Formula & Symmetry & System & Theory & Remark & Result & experiment \\
\hline
niobium vanadium molybdenum oxide NbV2MoO6 & R3 & substitutional zirconium impurity at the niobium site, 1 in 4 & PBE+D2 & doubtful: it includes the strain energy of another functional's geometry & substitution energy -1.86 eV & - \\
GaBSb2(11-20) surface & P3m1 & 4.0 Å film & optB88-vdW & - & computed smallest direct gap 1.023 eV & - \\
KCoMnAs2 & I-4m2 & (100) surface, 7.6 Å film & DFT-LDA & - & density of states within about 0.2 eV of the Fermi level 0.472 states/eV per atom; spin polarisation near the Fermi level -1.70 %; largest spin moment on one atom 2.997 μB & - \\
ZnGeSb2 & P-4m2 & free-standing 2D crystal, 1 layer & rev-vdW-DF2 & - & density of states within about 0.2 eV of the Fermi level 0.278 states/eV per atom & - \\
iridium platinum silicide IrPt3Si4 & Pm & substitutional gallium impurity at the silicon site (site 1 of 4), 12.5% Ga & r2SCAN meta-GGA & - & density of states within about 0.4 eV of the Fermi level 0.191 states/eV per atom & - \\
sodium chloride NaCl & - & - & DFT (PBEsol) & - & shear modulus (Hill average) 15.22 GPa; Young's modulus (Hill average) 38.16 GPa; elastic constant C11 54.89 GPa; elastic constant C12 11.32 GPa; elastic constant C44 11.93 GPa; highest zone-centre vibration of the computed cell 185.9 cm⁻¹ & shear modulus = 14.71 GPa (300 K, isotropic average from single-crystal constants), Young's modulus = 40 GPa (polycrystal, hot forged), C11 = 48.7 GPa (single crystal, 298 K, adiabatic), C12 = 12.4 GPa (cubic, single crystal), C44 = 12.8 GPa (293 K) \\
ZnSiCS & R3m & - & PBE+D3(BJ) & - & density of states within about 0.2 eV of the Fermi level 0.222 states/eV per atom; mean Fermi velocity 3.372 10⁵ m/s & - \\
rock salt GeC(001) surface & - & 4.3 Å film & DFT-LDA & doubtful & density of states within about 0.2 eV of the Fermi level 0.554 states/eV per atom & - \\
InAl2As3 & P3m1 & - & DFT (PBE) & - & computed band gap 0.86 eV & - \\
vanadium rhenium silicide VReSi4 & C2/m & (100) facet, 7.7 Å film & r2SCAN meta-GGA & - & density of states within about 0.2 eV of the Fermi level 0.558 states/eV per atom & - \\
PdNi3Ge2Si2 & Pm & Bi substituting for Ge (next to 2 Ge, 4 Ni and 2 Pd), 12.5% Bi & r2SCAN meta-GGA & - & density of states within about 0.4 eV of the Fermi level 0.313 states/eV per atom & - \\
Janus PtSSe & P3m1 & - & PET-OMat-S (machine-learned potential) & doubtful: it includes the strain energy of another functional's geometry & formation energy -0.34 eV per atom & - \\
yttrium scandium nitride YSc4N5 & I4/m & - & MACE-MPA-0 (machine-learned potential) & - & formation energy -1.88 eV per atom & - \\
WMo & Imma & (010) surface, 8.9 Å film & DFT-LDA & doubtful: it includes the strain energy of another functional's geometry & surface energy 3.62 J/m² & - \\
Na-Sn compound NaSn2 & C2/m & - & DFT (PBEsol) & - & density of states within about 0.4 eV of the Fermi level 0.184 states/eV per atom & - \\
lithium niobium sulfide LiNbS3 & R3c & (11-20) facet, 12.6 Å film & DFT (PBEsol) & - & electron affinity 5.19 eV & - \\
ordered Sc0.5Al0.5N & R-3m & neutral aluminum-on-scandium antisite defect, 28-atom cell & DFT (PBEsol) & - & mean outward shift of the defect site's first shell of neighbours -0.078 Å; largest shift of a host atom 0.081 Å & - \\
hafnium zirconium tin selenide HfZrSn2Se8 & - & free-standing 2D crystal & DFT (PBE) & - & energy of mixing from ZrSnSe4 and HfSnSe4 as such sheets 0.002 meV/atom & - \\
Al2In2AsSb3 & Amm2 & - & r2SCAN meta-GGA & - & formation energy -0.29 eV per atom & - \\
zinc cobalt sulfide ZnCo2S4 & I41/amd & substitutional lithium impurity at the zinc site, 1 in 4 & MACE-MPA-0 (machine-learned potential) & - & substitution energy -0.55 eV & - \\
KNaTe & Pnma & (001) surface, 4.7 Å film & DFT (PBE) & - & ionization potential 3.18 eV & - \\
thallium oxide Tl2O & - & substitutional fluorine impurity at the oxygen site in a sheet, 1 in 12 & r2SCAN meta-GGA & doubtful & work function 3.46 eV & - \\
tungsten germanide WGe2 & I4/mmm & (001) facet, 8.3 Å film & DFT (PBE) & - & work function 4.53 eV & - \\
hexagonal close-packed Zn & - & - & DFT (PBEsol) & doubtful: the pseudopotential, basis or grid may have caused an error & bulk modulus 126 GPa & bulk modulus = 59.8 GPa (hcp, isothermal) \\
chalcopyrite CuInS2(110) surface & I-42d & 9.9 Å film & PBE+D3 & doubtful: it includes the strain energy of another functional's geometry & surface energy 0.66 J/m² & - \\
barium chromium arsenide BaCr2As2 & I4/mmm & (101) facet, 11.4 Å film & DFT (PBEsol) & not the ground state & net magnetic moment 0.89 μB per atom & - \\
gallium selenide Ga2Se3 & - & (010)-oriented film, about 12 Å thick & HSE06@PBE & - & computed band gap 2.15 eV & - \\
ScInN2 & P-3m1 & neutral Sc vacancy (site 1 of 2), 36-atom cell & DFT (PBEsol) & doubtful & net spin moment of the cell 1.001 μB & - \\
wurtzite GaP(10-10) surface & P63mc & 6.6 Å film & PBE+D3 & doubtful: it includes the strain energy of another functional's geometry & surface energy 0.86 J/m² & GaP (F-43m): surface energy = 2.6 J/m² (single crystal, (100) face, indentation bend fracture) \\
NbWS2Te2 & Cm & - & rev-vdW-DF2 & - & volume 21.8 Å³ per atom & - \\
yttrium scandium indium nitride Y2Sc2InN5 & C2/m & (100) facet, 14.3 Å film & r2SCAN meta-GGA & doubtful: it includes the strain energy of another functional's geometry & surface energy 3.28 J/m² & - \\
Sn4SSeTe2 & P-1 & - & DFT (PBEsol) & - & lattice constant a 4.298 Å; lattice constant b 7.395 Å; lattice constant c 7.436 Å; density 6.271 g/cm³; mean distance to the nearest neighbour 2.969 Å; mean distance from Sn to its 6 nearest neighbours 3.034 Å & - \\